Relaxed structures from a DFT study of an O vacancy near the interface of Si2N2O on Si(001)

They can include metastable forms and reference structures, such as a clean host or a free molecule. Learned potentials proposed many of the starting structures, and made any amorphous part.

A periodic cell (H8N50O24Si161, charge +2), relaxed in HSE06:
243
Lattice="11.5491 0 0 0 11.5491 0 -0.0578 0.2343 28.0609" pbc="T T T"
O 7.392 7.488 0.066
N 11.323 0.239 0.168
N 3.507 3.329 0.362
Si 9.504 3.924 0.744
Si 6.548 11.512 0.703
Si 1.381 0.336 0.897
Si 5.103 3.707 0.937
Si 5.936 7.644 0.858
Si 9.704 0.106 0.996
Si 1.396 7.763 0.96
Si 10.503 7.805 1.017
Si 2.088 4.011 1.16
Si 5.829 1.826 2.13
Si 9.639 5.873 2.107
Si 5.987 9.651 2.106
Si 1.91 9.816 2.058
Si 5.599 5.723 2.187
Si 9.533 2.066 2.263
Si 9.772 9.679 2.263
Si 1.682 2.076 2.427
Si 1.934 5.966 2.395
Si 3.916 9.757 3.387
Si 3.82 1.915 3.497
Si 7.653 5.816 3.459
Si 7.638 1.996 3.612
Si 11.484 5.771 3.622
Si 7.803 9.617 3.584
Si 0.105 9.748 3.631
Si 3.848 5.93 3.704
Si 11.368 2.042 3.756
Si 3.843 0.042 4.896
Si 3.848 3.879 4.878
Si 7.682 3.942 4.913
Si 7.692 7.702 4.926
Si -0.005 7.763 4.932
Si 3.876 7.898 4.927
Si 7.711 11.58 4.921
Si 11.522 0.074 5.026
Si 11.486 3.942 5.067
Si 1.938 0.067 6.305
Si 5.77 0.055 6.267
Si 1.942 3.89 6.279
Si 5.754 3.93 6.263
Si 9.613 7.742 6.309
Si 1.935 7.778 6.286
Si 5.778 7.796 6.312
Si 9.588 11.59 6.346
Si 9.55 3.932 6.351
Si 5.772 2.001 7.62
Si 1.95 5.816 7.626
Si 5.744 5.833 7.649
Si 1.933 1.993 7.66
Si 9.587 1.989 7.675
Si 9.595 5.834 7.703
Si 1.907 9.692 7.665
Si 5.772 9.717 7.674
Si 9.584 9.668 7.693
Si -0.013 1.992 9
Si 3.856 2.014 9.001
Si 7.666 1.996 9.024
Si 0.018 5.786 8.993
Si 3.834 5.8 9.03
Si 7.657 5.821 9.041
Si -0.013 9.679 9.026
Si 3.838 9.703 9.027
Si 7.667 9.711 9.064
Si 0.01 7.708 10.326
Si 3.832 7.741 10.339
Si 3.838 0.116 10.367
Si 7.667 0.108 10.416
Si -0.001 3.883 10.41
Si 3.836 3.884 10.436
Si 7.672 3.888 10.426
Si 7.65 7.753 10.367
Si -0.015 11.632 10.363
Si 9.62 7.707 11.642
Si 1.912 0.148 11.72
Si 1.921 7.739 11.696
Si 5.726 7.712 11.716
Si 9.622 11.641 11.734
Si 5.727 0.122 11.77
Si 1.902 3.875 11.818
Si 5.757 3.857 11.818
Si 9.617 3.871 11.783
Si 9.628 9.636 12.947
Si 1.899 9.725 12.948
Si 5.68 9.675 12.977
Si 1.931 5.848 13.111
Si 5.76 5.804 13.126
Si 9.58 5.842 13.072
Si 9.665 1.954 13.2
Si 1.899 1.971 13.262
Si 5.742 1.975 13.283
Si 7.655 9.531 14.177
Si 3.761 9.696 14.332
Si -0.002 9.79 14.285
Si 11.507 5.954 14.389
Si 3.854 5.783 14.504
Si 7.687 5.754 14.491
Si 7.758 1.873 14.575
Si -0.016 2.018 14.702
Si 3.793 1.976 14.71
Si 3.749 7.795 15.694
Si 7.528 7.766 15.71
Si 0.007 7.956 15.669
Si 7.683 11.271 15.66
Si 7.799 3.845 15.911
Si 0.031 4.165 15.864
Si 3.8 11.436 15.905
Si 11.488 11.457 15.946
Si 3.796 3.994 16.082
Si 9.533 8.113 16.821
Si 5.824 10.664 16.913
Si 1.87 7.855 17.107
Si 5.594 8.172 17.05
Si 5.866 3.643 17.228
Si 9.457 11.048 17.207
Si 9.732 4.304 17.295
Si 1.861 11.098 17.279
Si 1.817 4.655 17.358
O 9.308 0.917 18.045
N 1.935 9.437 18.014
N 1.721 6.315 18.067
N 6.043 2.168 18.278
H 10.059 3.275 18.301
Si 9.683 6.462 18.342
N 9.342 9.385 18.284
O 5.274 7.249 18.41
O 1.503 3.513 18.516
N 1.924 0.65 18.638
N 6.242 4.669 18.633
Si 6.125 0.476 18.733
N 8.194 7.003 19.091
N 10.992 7.228 19.343
Si 1.703 2.212 19.44
Si 5.432 5.965 19.406
Si 8.812 1.424 19.496
Si 6.58 3.246 19.515
Si 8.085 8.659 19.534
N 4.827 11.219 19.627
Si 3.298 0.364 19.743
Si 1.033 6.638 19.67
Si 10.482 8.831 19.7
Si 1.683 9.499 19.711
N 7.472 0.425 19.88
H 7.871 6.443 19.872
O 6.672 9.315 19.902
N 3.334 2.057 20.014
N 8.187 2.98 19.957
N 4.032 5.153 19.991
O 0.102 9.864 19.986
N 1.994 7.958 20.414
O 10.08 1.158 20.467
Si 4.058 3.446 20.672
N 2.543 10.638 20.667
N 1.215 5.391 20.792
O 6.195 6.495 20.807
N 9.218 8.819 20.838
Si 5.426 10.022 20.783
N 0.748 2.52 20.928
O 5.651 3.151 20.858
Si 2.906 5.509 21.219
N 4.662 8.611 21.511
Si 7.474 0.305 21.596
Si 10.802 2.081 21.589
Si 8.382 3.243 21.665
O 9.988 3.502 21.776
Si 1.254 3.945 21.771
N 2.96 3.921 21.847
Si 3.008 8.133 21.855
N 6.007 11.11 22.013
H 7.628 4.408 22.103
Si 5.871 7.45 22.103
Si 2.375 10.765 22.336
N 8.716 10.961 22.349
Si 8.722 9.279 22.408
N 8.006 1.747 22.473
N 3.015 6.578 22.527
N 7.201 8.459 22.675
O 1.038 11.462 22.839
O 3.602 11.581 22.908
N 2.39 9.213 23.016
N 10.721 1.45 23.213
Si 5.139 0.287 23.28
H 5.997 2.513 23.348
Si 9.12 0.738 23.402
N 5.127 2.002 23.363
N 0.78 4.283 23.447
N 5.365 6.395 23.457
H 6.817 8.87 23.527
O 7.933 6.045 23.803
Si 0.781 1.12 23.888
N 2.182 2.134 23.941
N 10.547 6.535 23.892
N 9.769 9.176 23.906
Si 3.763 5.965 23.983
Si 10.979 8.083 24.234
Si 3.858 2.588 24.303
N 3.492 4.308 24.414
Si 11.335 5.126 24.461
Si 6.522 5.979 24.591
Si 1.888 3.677 24.651
Si 2.17 9.392 24.704
Si 9.178 5.929 24.771
N 5.484 11.366 24.87
N 8.502 11.634 24.901
N 9.88 4.392 25.013
N 0.864 8.241 25.027
H 1.718 10.719 24.988
O 6.567 4.503 25.239
H 5.302 10.427 25.195
Si 9.169 10.128 25.285
O 0.545 0.745 25.446
N 3.223 6.8 25.408
O 6.462 7.142 25.729
O 3.451 9.313 25.741
N 0.655 5.559 25.906
N 4.113 2.071 25.962
Si 1.578 6.943 25.971
Si 5.426 1.001 26.106
O 8.952 6.765 26.142
O 8.068 9.223 26.051
N 6.856 1.997 26.167
N 9.786 1.778 26.323
N 1.639 3.268 26.322
O 10.401 10.529 26.259
Si 8.248 1.031 26.397
Si 9.755 3.47 26.459
Si 10.968 0.521 26.555
Si 6.875 3.661 26.621
Si 7.71 7.738 26.571
Si 3.592 7.963 26.663
Si 2.936 2.444 27.15
Si 0.801 4.411 27.283
N 8.373 3.935 27.37
N 2.064 7.651 27.449
O 5.443 11.702 27.497
O 5.773 4.259 27.589
N 10.786 4.001 27.699
O 4.787 8.06 27.694
H 10.047 8.169 27.66
O 2.382 1.029 27.776
N 8.146 0.31 28.007

A periodic cell (H8N50O24Si161, charge +1, net moment 1 μB), relaxed in HSE06:
243
Lattice="11.5491 0 0 0 11.5491 0 -0.0578 0.2343 28.0609" pbc="T T T"
O 7.371 7.493 0.079
N 11.319 0.245 0.154
N 3.504 3.331 0.363
Si 9.505 3.925 0.716
Si 6.551 11.513 0.677
Si 1.374 0.34 0.883
Si 5.101 3.704 0.927
Si 5.917 7.639 0.859
Si 1.38 7.761 0.934
Si 9.702 0.111 0.974
Si 10.491 7.809 1.01
Si 2.08 4.022 1.14
Si 1.898 9.815 2.041
Si 5.825 1.822 2.119
Si 9.633 5.872 2.092
Si 5.976 9.656 2.092
Si 9.533 2.071 2.246
Si 5.597 5.718 2.186
Si 9.765 9.686 2.25
Si 1.675 2.085 2.41
Si 1.928 5.973 2.381
Si 3.906 9.763 3.373
Si 3.812 1.917 3.484
Si 7.651 5.814 3.451
Si 7.637 1.998 3.596
Si 11.479 5.773 3.609
Si 7.795 9.622 3.569
Si 0.098 9.751 3.619
Si 11.364 2.044 3.743
Si 3.84 5.93 3.695
Si 3.836 0.046 4.885
Si 3.842 3.879 4.868
Si 7.679 3.941 4.903
Si 7.688 7.706 4.913
Si -0.011 7.765 4.919
Si 3.872 7.901 4.914
Si 7.706 11.584 4.909
Si 11.518 0.078 5.014
Si 11.482 3.945 5.056
Si 1.933 0.071 6.297
Si 5.765 0.059 6.255
Si 1.937 3.892 6.271
Si 5.749 3.933 6.253
Si 9.547 3.934 6.342
Si 9.608 7.747 6.299
Si 1.93 7.782 6.274
Si 5.774 7.8 6.3
Si 9.584 11.594 6.335
Si 5.768 2.005 7.611
Si 1.947 5.82 7.616
Si 5.74 5.837 7.639
Si 1.929 1.996 7.653
Si 9.584 1.992 7.667
Si 9.591 5.838 7.693
Si 1.904 9.695 7.656
Si 5.769 9.722 7.663
Si 9.58 9.673 7.684
Si -0.016 1.996 8.994
Si 3.853 2.018 8.994
Si 7.663 2 9.017
Si 0.015 5.79 8.984
Si 3.831 5.805 9.021
Si 7.654 5.826 9.032
Si -0.016 9.684 9.018
Si 3.835 9.708 9.019
Si 7.664 9.716 9.055
Si 0.008 7.713 10.319
Si 3.83 7.746 10.332
Si -0.017 0.088 10.358
Si 3.836 0.12 10.361
Si 7.665 0.113 10.41
Si -0.003 3.889 10.403
Si 3.834 3.89 10.43
Si 7.67 3.893 10.419
Si 7.648 7.759 10.359
Si 9.618 7.714 11.635
Si 9.621 0.098 11.729
Si 1.91 0.154 11.716
Si 1.919 7.746 11.689
Si 5.725 7.718 11.71
Si 5.726 0.127 11.765
Si 1.9 3.881 11.813
Si 5.755 3.863 11.813
Si 9.615 3.877 11.778
Si 9.628 9.642 12.942
Si 1.898 9.731 12.944
Si 5.68 9.68 12.973
Si 5.759 5.811 13.121
Si 9.579 5.85 13.066
Si 1.93 5.855 13.105
Si 9.665 1.961 13.197
Si 1.898 1.978 13.259
Si 5.742 1.981 13.279
Si 7.655 9.539 14.174
Si 3.76 9.702 14.328
Si -0.002 9.797 14.282
Si 11.506 5.964 14.384
Si 3.853 5.791 14.5
Si 7.686 5.763 14.486
Si 7.758 1.879 14.573
Si -0.016 2.025 14.7
Si 3.792 1.984 14.707
Si 3.75 7.802 15.691
Si 7.533 7.775 15.708
Si 0.008 7.964 15.666
Si 7.687 11.277 15.659
Si 7.799 3.855 15.907
Si 0.031 4.177 15.861
Si 3.801 11.442 15.9
Si 11.487 11.463 15.945
Si 3.796 4.003 16.081
Si 9.537 8.126 16.823
Si 5.824 10.674 16.91
Si 5.597 8.181 17.048
Si 1.871 7.864 17.108
Si 5.868 3.653 17.227
Si 9.459 11.051 17.213
Si 9.732 4.32 17.291
Si 1.863 11.106 17.278
Si 1.816 4.67 17.359
O 9.309 0.928 18.036
N 1.941 9.446 18.007
N 1.72 6.327 18.065
N 6.048 2.181 18.268
H 10.059 3.282 18.288
Si 9.687 6.477 18.345
N 9.348 9.397 18.27
O 5.277 7.253 18.399
O 1.498 3.52 18.502
N 1.927 0.663 18.627
N 6.246 4.68 18.625
Si 6.126 0.49 18.731
N 8.194 7.019 19.079
N 10.995 7.237 19.343
Si 1.705 2.222 19.435
Si 5.436 5.973 19.405
Si 8.817 1.437 19.492
Si 6.588 3.256 19.511
Si 8.09 8.677 19.53
N 4.828 11.23 19.615
Si 3.3 0.374 19.741
Si 1.037 6.651 19.681
Si 10.486 8.836 19.721
Si 1.685 9.508 19.709
N 7.473 0.443 19.867
H 7.869 6.464 19.863
O 6.673 9.336 19.869
N 3.34 2.071 19.993
N 8.193 2.994 19.953
N 4.034 5.162 19.984
O 0.103 9.883 19.957
O 10.091 1.169 20.449
N 2 7.971 20.41
Si 4.062 3.455 20.666
N 2.54 10.65 20.655
O 5.654 3.159 20.847
N 1.225 5.393 20.784
O 6.206 6.495 20.799
N 9.21 8.836 20.829
Si 5.434 10.028 20.773
N 0.756 2.524 20.918
Si 2.912 5.517 21.221
N 4.673 8.607 21.468
Si 7.479 0.317 21.587
Si 10.81 2.081 21.586
Si 8.392 3.251 21.67
O 9.998 3.503 21.764
Si 1.259 3.947 21.772
N 2.967 3.927 21.842
Si 3.023 8.15 21.854
N 6.008 11.129 21.997
H 7.643 4.421 22.107
Si 5.877 7.457 22.096
Si 2.401 10.788 22.332
N 8.719 10.974 22.317
Si 8.735 9.288 22.426
N 8.014 1.755 22.47
N 3.023 6.592 22.52
N 7.19 8.479 22.647
O 1.054 11.462 22.838
O 3.608 11.692 22.806
N 2.507 9.258 23.027
Si 5.137 0.329 23.25
N 10.729 1.444 23.202
Si 9.127 0.722 23.395
N 5.143 2.042 23.371
H 6.017 2.547 23.413
N 0.772 4.272 23.43
N 5.372 6.407 23.455
H 6.824 8.853 23.523
O 7.945 6.091 23.83
Si 11.159 8.14 23.767
Si 0.792 1.121 23.885
N 2.181 2.151 23.945
N 10.562 6.55 23.896
N 9.733 9.143 23.885
Si 3.766 5.985 23.989
Si 3.851 2.612 24.3
N 3.482 4.327 24.413
Si 11.318 5.145 24.421
Si 6.533 6.001 24.599
Si 1.874 3.704 24.658
Si 2.178 9.388 24.708
Si 9.216 6.003 24.78
N 5.444 11.378 24.838
N 8.515 11.603 24.889
N 9.869 4.415 25.005
N 0.865 8.264 24.964
H 1.792 10.745 24.963
O 6.557 4.514 25.234
H 5.259 10.436 25.154
Si 9.198 10.071 25.256
O 0.55 0.748 25.441
N 3.215 6.81 25.404
O 6.447 7.159 25.742
O 3.45 9.318 25.775
N 0.693 5.538 25.858
Si 1.529 6.99 25.911
N 4.117 2.087 25.96
Si 5.424 1.007 26.081
N 6.862 1.992 26.139
O 8.076 9.23 26.086
O 8.929 6.746 26.193
N 9.786 1.782 26.306
N 1.638 3.257 26.326
O 10.403 10.528 26.253
Si 8.256 1.017 26.362
Si 9.755 3.481 26.43
Si 10.962 0.513 26.533
Si 6.879 3.657 26.601
Si 7.707 7.744 26.581
Si 3.566 7.951 26.665
Si 2.936 2.444 27.143
Si 0.803 4.427 27.253
N 8.373 3.922 27.362
N 2.025 7.643 27.429
O 5.448 11.704 27.474
O 5.78 4.241 27.586
N 10.787 4.013 27.68
O 4.743 8.026 27.726
H 10.034 8.173 27.657
O 2.393 1.026 27.78
N 8.145 0.316 27.994

A periodic cell (H8N50O24Si161), relaxed in HSE06:
243
Lattice="11.5491 0 0 0 11.5491 0 -0.0578 0.2343 28.0609" pbc="T T T"
O 7.337 7.493 0.062
N 11.329 0.233 0.16
N 3.506 3.326 0.368
Si 9.507 3.915 0.712
Si 6.554 11.5 0.672
Si 5.871 7.64 0.82
Si 1.38 0.332 0.891
Si 5.103 3.694 0.933
Si 1.336 7.768 0.872
Si 9.708 0.106 0.974
Si 10.457 7.81 1.005
Si 2.079 4.023 1.131
Si 1.885 9.8 2.028
Si 5.823 1.812 2.12
Si 9.62 5.866 2.088
Si 5.96 9.646 2.079
Si 9.534 2.067 2.245
Si 5.582 5.724 2.169
Si 1.918 5.99 2.342
Si 9.754 9.686 2.255
Si 1.673 2.088 2.407
Si 7.636 5.819 3.442
Si 3.893 9.758 3.364
Si 3.808 1.918 3.483
Si 7.635 1.996 3.595
Si 11.478 5.78 3.593
Si 7.778 9.62 3.564
Si 0.091 9.748 3.616
Si 11.364 2.046 3.743
Si 3.821 5.938 3.675
Si 3.824 0.044 4.88
Si 3.832 3.888 4.859
Si 7.669 3.945 4.898
Si 7.68 7.707 4.911
Si 11.532 7.766 4.918
Si 3.863 7.901 4.908
Si 7.697 11.583 4.908
Si 11.512 0.078 5.013
Si 11.479 3.952 5.048
Si 5.739 3.941 6.248
Si 1.926 0.073 6.297
Si 5.754 0.063 6.253
Si 1.931 3.897 6.271
Si 9.542 3.942 6.338
Si 1.924 7.788 6.272
Si 5.765 7.805 6.297
Si 9.601 7.751 6.299
Si 9.576 11.596 6.335
Si 5.756 2.012 7.61
Si 1.94 5.829 7.614
Si 5.732 5.844 7.638
Si 1.924 1.999 7.655
Si 9.578 1.998 7.668
Si 9.584 5.843 7.695
Si 1.898 9.7 7.658
Si 5.76 9.726 7.664
Si 9.575 9.678 7.687
Si 3.848 2.023 9.003
Si 7.651 2.009 9.019
Si 11.529 2.003 8.999
Si 0.011 5.801 8.985
Si 3.822 5.819 9.02
Si 7.645 5.834 9.033
Si 3.829 9.717 9.025
Si 11.528 9.692 9.023
Si 7.655 9.723 9.057
Si 0.005 7.723 10.324
Si 3.825 7.757 10.338
Si -0.018 0.095 10.368
Si 3.838 0.126 10.377
Si 7.655 0.119 10.415
Si -0.006 3.901 10.404
Si 3.818 3.906 10.427
Si 7.654 3.903 10.423
Si 7.641 7.766 10.364
Si 9.613 7.728 11.638
Si 9.612 0.107 11.732
Si 1.911 0.164 11.732
Si 5.719 7.727 11.719
Si 1.916 7.759 11.699
Si 5.727 0.125 11.791
Si 1.893 3.899 11.825
Si 5.729 3.883 11.813
Si 9.609 3.894 11.769
Si 1.907 9.739 12.962
Si 5.699 9.67 13.009
Si 9.626 9.654 12.952
Si 5.742 5.824 13.136
Si 1.921 5.875 13.124
Si 9.571 5.862 13.063
Si 9.653 1.982 13.185
Si 1.886 1.996 13.273
Si 5.715 2.007 13.277
Si 7.679 9.534 14.223
Si -0.001 9.824 14.286
Si 11.489 5.992 14.394
Si 3.769 9.689 14.355
Si 7.735 1.94 14.544
Si 3.842 5.813 14.531
Si 7.679 5.786 14.483
Si 3.778 1.977 14.732
Si 11.511 2.041 14.7
Si 7.662 11.361 15.606
Si -0.028 7.995 15.673
Si 3.761 7.812 15.762
Si 7.622 7.75 15.767
Si 7.824 3.899 15.914
Si -0.011 4.195 15.858
Si 3.778 11.42 15.934
Si 11.43 11.49 15.946
Si 3.8 4.008 16.097
Si 5.845 10.686 16.902
Si 9.581 8.216 16.965
Si 1.817 7.867 17.119
Si 5.661 8.175 17.075
Si 5.897 3.675 17.233
Si 9.367 11.111 17.183
Si 9.736 4.438 17.342
Si 1.784 4.645 17.338
Si 1.797 11.084 17.289
O 9.297 1.002 18.008
N 1.799 9.434 18.044
N 1.649 6.302 18.052
N 9.137 9.594 18.091
N 6.093 2.198 18.26
H 10.071 3.343 18.274
O 5.338 7.264 18.443
O 1.492 3.494 18.489
Si 9.8 6.59 18.542
N 1.937 0.658 18.609
N 6.317 4.691 18.631
Si 6.165 0.5 18.725
N 8.279 7.161 19.128
Si 1.74 2.201 19.421
Si 5.516 5.975 19.435
Si 8.859 1.462 19.486
Si 6.656 3.259 19.504
Si 8.349 8.849 19.525
N 4.873 11.208 19.602
Si 3.329 0.336 19.698
Si 1.114 6.538 19.717
N 11.026 7.026 19.763
Si 1.621 9.436 19.76
N 7.5 0.494 19.875
H 7.91 6.688 19.946
N 3.387 2.046 19.955
N 8.259 3.022 19.959
N 4.124 5.128 20.002
O 6.858 9.401 19.962
O 0.11 9.59 20.335
O 10.133 1.169 20.442
N 2.104 7.882 20.375
N 2.541 10.63 20.601
Si 4.137 3.405 20.655
O 5.726 3.111 20.842
N 1.366 5.285 20.797
O 6.271 6.48 20.845
Si 5.536 10.019 20.756
N 0.827 2.471 20.937
Si 10.875 8.297 20.993
N 9.238 8.745 21.012
Si 3.019 5.459 21.251
N 4.737 8.601 21.443
Si 7.495 0.354 21.59
Si 10.858 2.064 21.586
Si 8.453 3.268 21.673
O 10.063 3.493 21.772
Si 1.372 3.87 21.791
Si 3.096 8.121 21.806
N 3.088 3.862 21.882
N 6.029 11.154 21.99
H 7.716 4.445 22.111
Si 5.908 7.456 22.122
Si 2.422 10.787 22.269
N 8.705 10.987 22.334
N 8.052 1.78 22.483
N 3.076 6.575 22.517
Si 8.656 9.306 22.503
N 7.138 8.504 22.775
O 1.089 11.455 22.828
O 3.62 11.69 22.772
N 2.528 9.249 22.943
Si 5.142 0.32 23.238
N 10.761 1.425 23.207
Si 9.149 0.721 23.398
N 5.172 2.029 23.397
H 6.045 2.535 23.398
N 0.815 4.229 23.421
N 5.383 6.387 23.473
Si 11.096 8.04 23.52
H 6.718 8.882 23.623
O 7.939 6.055 23.835
N 10.53 6.462 23.834
Si 0.823 1.102 23.886
N 9.754 9.114 23.875
N 2.208 2.136 23.964
Si 3.782 5.969 23.995
Si 3.873 2.608 24.306
N 3.499 4.317 24.448
Si 11.309 5.079 24.374
Si 6.536 5.977 24.612
Si 2.128 9.329 24.598
Si 1.892 3.693 24.684
N 0.854 8.141 24.709
Si 9.217 5.952 24.772
N 5.427 11.351 24.832
H 1.638 10.632 24.93
N 8.557 11.567 24.898
N 9.867 4.36 24.997
H 5.168 10.425 25.145
O 6.559 4.489 25.246
Si 9.255 10.03 25.256
O 0.579 0.735 25.448
N 3.195 6.788 25.395
O 3.399 9.303 25.687
N 0.689 5.492 25.815
Si 1.486 6.97 25.806
O 6.455 7.137 25.753
N 4.133 2.077 25.973
Si 5.431 0.984 26.07
N 6.879 1.958 26.133
O 8.126 9.198 26.091
O 8.936 6.7 26.19
N 9.802 1.751 26.319
N 1.645 3.232 26.344
O 10.453 10.494 26.259
Si 8.273 0.981 26.359
Si 9.764 3.449 26.433
Si 10.987 0.489 26.533
Si 6.887 3.622 26.602
Si 7.725 7.719 26.575
Si 3.503 7.963 26.621
Si 2.95 2.427 27.152
Si 0.804 4.419 27.239
N 1.924 7.693 27.331
N 8.38 3.89 27.363
O 5.457 11.682 27.466
O 5.795 4.206 27.596
N 10.791 4.004 27.68
O 4.667 8.034 27.708
H 9.983 8.177 27.658
O 2.413 1.01 27.797
N 8.152 0.295 27.998
